r2SCAN+rVV10 predicts that (Y, W) co-doped monoclinic HfO2 (P21/c) with 6.25% Y and 3.12% W on the cation sites (zero stress, one Hf29Y2WO64 special quasirandom structure (SQS)) has a monoclinic β angle of 99.2 deg and a volume per cation site of 34.50 Å^3.

r2SCAN+rVV10 gives m-phase Hf0.75Zr0.25O2 (P21/c) with a titanium content of 3.12% of all cations (zero stress, one Hf23Zr8TiO64 special quasirandom structure (SQS)) a monoclinic β angle of 99.3 deg and a volume per cation site of 34.29 Å^3.